r2SCAN+D3(BJ) gives ordered GaP0.4As0.6 (100) (Imm2, #44) (thickness t = 7.9 Å) (remark: doubtful: it includes the strain energy of another functional's geometry) a surface energy σ of 0.93 J/m².
In the lab, ZrO2 (monoclinic, P21/c) shows a mean surface energy of 1.9 J/m² (surface enthalpy, derived from experimental data). GGA-PBE predicts that monoclinic zirconium oxide (010) (P2_1/c, #14) (thickness t = 10.4 Å) (remark: doubtful: it includes the strain energy of another functional's geometry) has a surface energy σ of 2.31 J/m².
GGA-PBE gives Ta2Nb2CN3 (11-20) (P3m1, #156) (thickness t = 7.5 Å) a surface energy σ of 2.83 J/m².
GGA-PBE gives Fe3CoNi2 (110) (Pmmm, #47) (thickness t = 6.2 Å) a surface energy σ of 2.15 J/m².
Experiment gives In (I4/mmm) a mean surface energy of 0.63 J/m² (generally measured just below melting point). GGA-PBEsol predicts that indium metal (001) (I4/mmm, #139) (thickness t = 8.6 Å) has a surface energy σ of 0.55 J/m².
As measured, Ni (Fm-3m) has a mean surface energy of 2.28 J/m² (solid-vapor surface). GGA-PBE gives nickel (111) (thickness t = 4.0 Å) (remark: doubtful: it includes the strain energy of another functional's geometry) a surface energy σ of 1.88 J/m².
optB86b-vdW gives Pt2Mo-type VNi2 (001) (Immm, #71) (thickness t = 11.3 Å) (remark: doubtful: it includes the strain energy of another functional's geometry) a surface energy σ of 3.04 J/m².
PET-OMat-S (machine-learned potential) gives GaBSb2 (11-20) (P3m1, #156) (thickness t = 6.0 Å) a surface energy σ of 0.28 J/m².
GGA-PBEsol predicts that the (100) surface of GeSiO4 (Cmmm) (6.1 Å film) has a surface energy σ of 1.03 J/m².
LDA predicts that chalcopyrite AIS (110) (thickness t = 4.2 Å) has a surface energy σ of 0.49 J/m².
r²SCAN predicts that YCo2Ge2 (100) (I4/mmm, #139) (thickness t = 5.9 Å) (remark: doubtful: it includes the strain energy of another functional's geometry) has a surface energy σ of 2.01 J/m².
GGA-PBEsol predicts that TiVMnFe (110) (P4mm, #99) (thickness t = 4.1 Å) (remark: doubtful) has a surface energy σ of 2.91 J/m².
GGA-PBEsol predicts that GeSi3C3Sn (010) (Cm, #8) (thickness t = 3.4 Å) has a surface energy σ of 1.46 J/m².
WC gives the (001) surface of rutile VO2 (P42/mnm) (5.4 Å film) a surface energy σ of 1.32 J/m².
WC gives Nowotny–Juza LiMgAs (110) (thickness t = 11.0 Å) (remark: doubtful: it includes the strain energy of another functional's geometry) a surface energy σ of 0.74 J/m².
GGA-PBEsol predicts that the (110) surface of Ta2GaAl (Pmmm) (9.3 Å film) has a surface energy σ of 1.87 J/m².
PBE+U gives LiCuO2 (100) (C2/m, #12) (thickness t = 12.5 Å) (remark: doubtful: it includes the strain energy of another functional's geometry) a surface energy σ of 0.11 J/m².
GGA-PBEsol predicts that the (100) surface of Pt2GeSi (Pmma) (5.0 Å film) (remark: doubtful: it includes the strain energy of another functional's geometry) has a surface energy σ of 1.00 J/m².
MACE-MPA-0 (machine-learned potential) predicts that aluminium niobate (010) (Pbcn, #60) (thickness t = 5.6 Å) has a surface energy σ of 0.56 J/m².
EAM (force field) predicts that L12 PdAu3 (111) (thickness t = 7.1 Å) has a surface energy σ of 1.05 J/m².
GGA-PBEsol gives the (10-10) surface of Hf2CN (R-3m) (5.5 Å film) (remark: doubtful: it includes the strain energy of another functional's geometry) a surface energy σ of 3.90 J/m².
r²SCAN gives Si3C (11-20) (R3m, #160) (thickness t = 13.2 Å) a surface energy σ of 0.85 J/m².
GGA-PBEsol predicts that the (11-20) surface of MgZnTe2 (P3m1) (13.4 Å film) (remark: doubtful: it includes the strain energy of another functional's geometry) has a surface energy σ of 0.29 J/m².
r2SCAN+D4 gives ordered Ga0.2Al0.8Sb (100) (Imm2, #44) (thickness t = 4.3 Å) (remark: doubtful: it includes the strain energy of another functional's geometry) a surface energy σ of 0.60 J/m².
r2SCAN+rVV10 gives Co2NiSi6 (11-20) (P-3m1, #164) (thickness t = 7.5 Å) a surface energy σ of 2.06 J/m².
PET-OMAD-S (machine-learned potential) predicts that tungsten digermanide (100) (I4/mmm, #139) (thickness t = 5.0 Å) has a surface energy σ of 1.89 J/m².
PET-OMat-S (machine-learned potential) gives the (110) surface of Pb4SnSe5 (I4/mmm) (6.1 Å film) a surface energy σ of 0.09 J/m².
GGA-PBE predicts that Ge5Si2C (11-20) (P3m1, #156) (thickness t = 3.8 Å) (remark: doubtful: it includes the strain energy of another functional's geometry) has a surface energy σ of 0.38 J/m².
r²SCAN gives the (001) surface of MnGe (P213) (7.1 Å film) (remark: doubtful: it includes the strain energy of another functional's geometry) a surface energy σ of 1.04 J/m².
GGA-PBEsol predicts that Ga3As2Sb (100) (I-4m2, #119) (thickness t = 8.2 Å) has a surface energy σ of 0.61 J/m².
SCAN predicts that dihafnium silicide (101) (I4/mcm, #140) (thickness t = 10.0 Å) (remark: doubtful: it includes the strain energy of another functional's geometry) has a surface energy σ of 2.33 J/m².
GGA-PBE predicts that ordered Sn0.5Ge0.5Te (010) (Cm, #8) (thickness t = 8.6 Å) has a surface energy σ of 0.19 J/m².